First-principles data

When a slab model of the (010) surface of strontium tungsten oxide (approximately 12 Å thick, indexed in the ordered unit cell, with Se on the outermost O sites) is calculated with DFT (LDA), the ionization potential is 5.85 eV.
When a two-dimensional structure of MgS2C2O6F6 (space group R-3, no. 148) (1-layer) is calculated with HSE06+D3, the ionization potential is 9.42 eV.
When the (11-20) facet of ScAgTe2 (space group P-3m1, no. 164) (t_film = 10.4 Å) is calculated with DFT (PBEsol), the ionization potential is 5.06 eV.
We ran vdW-DF-cx on the (010) surface of Rb4Au2O (space group C2/m) (4.3 Å film) and found that its ionization potential is 2.22 eV.
We ran r2SCAN+rVV10 on the (010) facet of Sc2InN3 (space group C2/c, no. 15) (t_film = 9.6 Å) and found that its ionization potential is 4.41 eV.
When the (100) facet of ordered PbSe0.4Te0.6 (space group Immm, no. 71) (t_film = 4.4 Å) is calculated with hybrid DFT (HSE06) (remark: doubtful: the cells may differ in a second way, such as a distortion that only some of them made, so their differences needn't come from the stated change), the ionization potential is 4.83 eV.
When the (100) facet of SrSnS2F (space group P4/nmm, no. 129) (t_film = 7.8 Å) is calculated with DFT (PBEsol), the ionization potential is 5.14 eV.
When the (110) surface of Ca2Ti3O8 (space group C2/m) (15.7 Å film) is calculated with r2SCAN+D3(BJ), the ionization potential is 6.33 eV.
We ran hybrid DFT (HSE06) on the (001) facet of Li4SeO5 (space group C2/c, no. 15) (t_film = 11.6 Å) and found that its ionization potential is 6.63 eV.
When the (11-20) facet of lithium azide (space group R-3m, no. 166) (t_film = 6.5 Å) is calculated with DFT (PBEsol), the ionization potential is 6.17 eV.
When a slab model of the (100) surface of Rb2NbO3F (thickness ~10 Å, Cs replacing the outermost Rb atoms) is calculated with vdW-DF3-opt1, the ionization potential is 3.82 eV.
We ran HISS+SOC on the (010) facet of ordered In0.4Ga0.6P0.8As0.2 (space group Cm, no. 8) (t_film = 6.0 Å) and found that its ionization potential is 5.89 eV.
When the (010) surface of Sr2GeO4 (space group Fddd) (10.4 Å film) is calculated with hybrid DFT (HSE06), the ionization potential is 6.20 eV.
When a two-dimensional structure of digallium pentatelluride (space group Cmc2_1, no. 36) (1-layer) is calculated with MVS, the ionization potential is 5.37 eV.
We ran r2SCAN+D3(BJ) on a two-dimensional structure of ordered In0.5Ga0.5Se0.5Te0.5 (space group P6_3mc, no. 186) (1-layer) (remark: doubtful) and found that its ionization potential is 6.10 eV.
When the (010) facet of ordered CdS0.2Se0.4Te0.4 (space group Cm, no. 8) (t_film = 6.6 Å) is calculated with mBEEF, the ionization potential is 5.87 eV.
We ran PBEsol+D3(BJ) on the (110) facet of Cs5HF4 (space group I4/m, no. 87) (t_film = 20.1 Å) and found that its ionization potential is 2.81 eV.
We ran hybrid DFT (HSE06) on a slab model of the (11-20) surface of rubidium hexafluororuthenate(V) (~8 Å thick) and found that its ionization potential is 10.01 eV.
We ran TASK on a two-dimensional structure of InSbS (space group Cm, no. 8) (1-layer) (remark: doubtful) and found that its ionization potential is 6.86 eV.
When a neutral Te vacancy defect (site 2 of 3) in a sheet of Sb6STe8 (30 atoms per supercell) is calculated with HSEsol (remark: doubtful), the ionization potential is 5.44 eV.
We ran hybrid DFT (HSE06) on the (11-20) surface of RbLiPdF6 (space group P312) (7.9 Å film) and found that its ionization potential is 8.04 eV.
We ran hybrid DFT (HSE06) on the (0001) facet of hexagonal LaH3O3 (t_film = 9.5 Å) and found that its ionization potential is 6.44 eV.
When the (010) facet of strontium zincate (space group Pnma, no. 62) (t_film = 6.6 Å) is calculated with HLE16, the ionization potential is 6.22 eV.
We ran DFT (r2SCAN) on the (010) surface of Cs2SrSn2Se4 (space group C2/m) (6.3 Å film) (remark: doubtful: the cells may differ in a second way, such as a distortion that only some of them made, so their differences needn't come from the stated change) and found that its ionization potential is 4.43 eV.
When the (110) surface of K2PdF4 (space group C2/m) (15.0 Å film) is calculated with DFT (PBEsol), the ionization potential is 4.62 eV.
We ran vdW-DF3-opt2 on a sheet of TiSnPtSe6 (space group P312) (2 layers) and found that its ionization potential is 5.86 eV.
We ran DFT (r2SCAN) on the (110) facet of fluorite-type radium difluoride (t_film = 11.2 Å) and found that its ionization potential is 6.47 eV.
When the (11-20) facet of Na2CdSTe (space group P3m1, no. 156) (t_film = 11.4 Å) is calculated with hybrid DFT (HSE06), the ionization potential is 5.22 eV.
We ran DFT (r2SCAN) on the (100) surface of Cd2Zn3S4Se (space group Imm2) (7.9 Å film) and found that its ionization potential is 6.12 eV.
We ran SOGGA on a two-dimensional structure of gallium(II) selenide (space group C2/m, no. 12) (1-layer) and found that its ionization potential is 5.46 eV. In experiments on GaSe (phase not stated), the ionisation energy is 5.4 eV.
We ran DFT (PBEsol) on the (110) facet of Cd2ZnSe3 (space group Cmc2_1, no. 36) (t_film = 4.1 Å) and found that its ionization potential is 5.96 eV.
When a neutral Te-on-Pt antisite in a sheet of PtTeCl2 (32-atom cell) is calculated with DFT (r2SCAN), the ionization potential is 6.94 eV.